First-principles data

We ran r2SCAN+rVV10 on a tetragonal Ta₃Si₂(221) slab (P4/mbm, no. 127) and found that its surface energy is 2.53 J/m².

We ran DFT-r2SCAN on a hexagonal CrAs(20-23) slab (P6₃/mmc, no. 194) and found that its surface energy is 1.34 J/m².